DFT results

## As2 Ba1 Hf1 (112̄0) (space group P6₃/mmc, no. 194), 8.0 Å film
PBEsol results
surface energy σ: 0.84 J/m²

## SC16 gallium arsenide (001), 6.9 Å film
WC results
calculated band gap Eg: 1.38 eV
experiment: bulk GaAs (zincblende, F-43m): band gap = 1.4 eV

## Al2 Cu2 Pd3 Pt1 (space group Fmm2, no. 42)
PET-OMAD-S (machine-learned potential) results
polycrystalline shear modulus in the Voigt-Reuss-Hill approximation: 65.09 GPa
Hill-averaged Young's modulus: 173.7 GPa
highest Γ-point phonon frequency of the simulation cell: 342.9 cm-1
alloy formation enthalpy from the Pmmm parent compounds Pt₂CuAl and Pd₂CuAl: -7.475 meV atom⁻¹
ν (Hill average): 0.335
polycrystalline longitudinal elastic wave velocity vl: 4.942 km/s

## Sn6 V6 Y1 (space group P6/mmm, no. 191), In incorporated on the Sn sublattice (6-fold site), 5.56% In
HSE06 results
near-Fermi-level density of states (DOS, window half-width ≈ 0.4 eV): 0.382 states/eV per atom

## Rh3 Ta2 (010) (space group Fdd2, no. 43), 6.6 Å film
r2SCAN+SOC results
work function φ: 4.50 eV

## Sr2GeSe4 (space group Ama2), Bi substituting for Se (3-fold site), 1 in 16
PET-OMat-S (machine-learned potential) results
substitution energy E_sub: 2.34 eV

## O2 Sb3 Sr6 (space group I4/mmm, no. 139)
r²SCAN results
V/N: 30.2 Å³ per atom

## Al3 Nb1 Ni2 (space group P4/mmm, no. 123), neutral Nb monovacancy, 24-atom cell
r²SCAN results
near-Fermi-level density of states (DOS, window half-width ≈ 0.4 eV): 0.447 states/eV per atom